Formula & Case & Functional & Remark & Result \\
\hline
Ge-substituted InGaZnO₄ (R3m, 25% of the In sublattice, 3.1×10²¹ cm⁻³) & crystal with separate Ga and Zn layers, neutral dopants in a periodic supercell, undoped r2SCAN lattice parameters, without SOC & TASK on r²SCAN geometries & not checked against measurements & v_doped/v_undoped (band velocity at the Fermi surface, supercell folding corrected) 0.99; Bloch character of the unfolded band at the Fermi energy 88 %; relative Ge weight in the band's Fermi-surface states 9.8 %; projection of the pristine host band onto the atom the dopant replaces, at the Fermi surface 5.8 % \\
1.85 at.% Ga-substituted Ge (Fd-3m, impurity density 8.1×10²⁰ cm⁻³) & periodic dopants in charge state q = 0, undoped lattice parameters from r2SCAN, w/o SOC, CB edge taken as E_c(L) & TASK on r²SCAN geometries & not checked against measurements & v_doped/v_undoped (band velocity at the Fermi surface, supercell folding corrected) 1; Bloch character of the unfolded band at the Fermi energy 96 %; relative Ga weight in the band's Fermi-surface states 3.5 %; projection of the pristine host band onto the atom the dopant replaces, at the Fermi surface 1.9 % \\